Sr2YScAg2S2Se4 [C2/m] was studied in HSE (remark: doubtful: it includes the strain energy of another functional's geometry), where its mixing energy relative to SrYAgSSe$_{2}$ and SrScAgSSe$_{2}$ in the Cmcm structure equals 1.343 meV/atom.